Simulation summary

Q: What does r2SCAN+rVV10 give for Sr2SnSbS5 [Cmc21]?
A: The states at the Fermi level per eV per atom of its element (Sr 4d) is 0.056, the states at the Fermi level per eV per atom of its element (Sn 5s) is 0.16, the states at the Fermi level per eV per atom of its element (Sn 5p) is 0.091, the states at the Fermi level per eV per atom of its element (Sb 5s) is 0.005, the states at the Fermi level per eV per atom of its element (Sb 5p) is 0.69 and the states at the Fermi level per eV per atom of its element (S 3p) is 0.10.

Task: estimate the r2SCAN result for Mg5IrAu [P4/mmm].
Answer: states at the Fermi level per eV per atom of its element (Ir 5d) 0.38 and states at the Fermi level per eV per atom of its element (Au 5d) 0.038

Q: What does r2SCAN give for Y2MgPt3Si4 [P-4m2]?
A: The states at the Fermi level per eV per atom of its element (Y 4d) is 0.39, the states at the Fermi level per eV per atom of its element (Pt 5d) is 0.16 and the states at the Fermi level per eV per atom of its element (Si 3p) is 0.24.

Q: What does r2SCAN give for La2Au4GeSi3 [P-4m2]?
A: The states at the Fermi level per eV per atom of its element (La 5d) is 0.44, the states at the Fermi level per eV per atom of its element (La 4f) is 0.082, the states at the Fermi level per eV per atom of its element (Au 5d) is 0.093, the states at the Fermi level per eV per atom of its element (Ge 4s) is 0.045, the states at the Fermi level per eV per atom of its element (Ge 4p) is 0.24 and the states at the Fermi level per eV per atom of its element (Si 3p) is 0.28.

Q: What does r2SCAN give for CaZn3Si [Imma]?
A: The states at the Fermi level per eV per atom of its element (Ca 3d) is 0.38, the states at the Fermi level per eV per atom of its element (Zn 3d) is 0.008 and the states at the Fermi level per eV per atom of its element (Si 3p) is 0.23.

Task: estimate the r2SCAN result for ZnMn4S8 [F-43m].
Answer: states at the Fermi level per eV per atom of its element (Zn 3d) 0.007, states at the Fermi level per eV per atom of its element (Mn 3d) 0.38 and states at the Fermi level per eV per atom of its element (S 3p) 0.31

Q: What does r2SCAN give for Ti2AgAu [Pmma]?
A: The states at the Fermi level per eV per atom of its element (Ti 3d) is 0.66, the states at the Fermi level per eV per atom of its element (Ag 4d) is 0.034 and the states at the Fermi level per eV per atom of its element (Au 5d) is 0.043.

Task: estimate the r2SCAN result for Sr2Zn5Ge3 [P4mm].
Answer: states at the Fermi level per eV per atom of its element (Sr 4d) 0.28, states at the Fermi level per eV per atom of its element (Zn 3d) 0.010, states at the Fermi level per eV per atom of its element (Ge 4s) 0.018 and states at the Fermi level per eV per atom of its element (Ge 4p) 0.35

Q: What does r2SCAN give for Au4In2Ga [Cmcm]?
A: The states at the Fermi level per eV per atom of its element (Au 5d) is 0.073, the states at the Fermi level per eV per atom of its element (In 5s) is 0.12, the states at the Fermi level per eV per atom of its element (In 5p) is 0.41, the states at the Fermi level per eV per atom of its element (Ga 4s) is 0.072 and the states at the Fermi level per eV per atom of its element (Ga 4p) is 0.44.

Q: What does r2SCAN give for Co4AlGe [Pmc21]?
A: The states at the Fermi level per eV per atom of its element (Co 3d) is 0.69, the states at the Fermi level per eV per atom of its element (Al 3p) is 0.17, the states at the Fermi level per eV per atom of its element (Ge 4s) is 0.027 and the states at the Fermi level per eV per atom of its element (Ge 4p) is 0.18.

Task: estimate the r2SCAN result for Ta6Mo5Ni [Immm].
Answer: states at the Fermi level per eV per atom of its element (Ta 5d) 0.36, states at the Fermi level per eV per atom of its element (Mo 4d) 0.55 and states at the Fermi level per eV per atom of its element (Ni 3d) 0.57

Task: estimate the r2SCAN result for Zr2Cr2Ge2C [C2/m].
Answer: states at the Fermi level per eV per atom of its element (Zr 4d) 0.83, states at the Fermi level per eV per atom of its element (Cr 3d) 0.95, states at the Fermi level per eV per atom of its element (Ge 4s) 0.022, states at the Fermi level per eV per atom of its element (Ge 4p) 0.17 and states at the Fermi level per eV per atom of its element (C 2p) 0.076

Task: estimate the r2SCAN+rVV10 result for HgIn6Te4 [P-1].
Answer: states at the Fermi level per eV per atom of its element (Hg 5d) 0.013, states at the Fermi level per eV per atom of its element (In 5s) 0.19, states at the Fermi level per eV per atom of its element (In 5p) 0.15, states at the Fermi level per eV per atom of its element (Te 5s) 0.023 and states at the Fermi level per eV per atom of its element (Te 5p) 0.27

Task: estimate the r2SCAN result for Ti12CuGa3 [P4/mmm].
Answer: states at the Fermi level per eV per atom of its element (Ti 3d) 0.96, states at the Fermi level per eV per atom of its element (Cu 3d) 0.14, states at the Fermi level per eV per atom of its element (Ga 4s) 0.009 and states at the Fermi level per eV per atom of its element (Ga 4p) 0.12

Task: estimate the r2SCAN result for YRh4GaSn2 [R-3m].
Answer: states at the Fermi level per eV per atom of its element (Y 4d) 0.41, states at the Fermi level per eV per atom of its element (Rh 4d) 0.60, states at the Fermi level per eV per atom of its element (Ga 4s) 0.048, states at the Fermi level per eV per atom of its element (Ga 4p) 0.090, states at the Fermi level per eV per atom of its element (Sn 5s) 0.030 and states at the Fermi level per eV per atom of its element (Sn 5p) 0.34

Task: estimate the r2SCAN result for CeGeOSe2 [P21/m].
Answer: states at the Fermi level per eV per atom of its element (Ce 5d) 0.045, states at the Fermi level per eV per atom of its element (Ce 4f) 2.79, states at the Fermi level per eV per atom of its element (Ge 4s) 0.20, states at the Fermi level per eV per atom of its element (Ge 4p) 0.13, states at the Fermi level per eV per atom of its element (O 2p) 0.036 and states at the Fermi level per eV per atom of its element (Se 4p) 0.27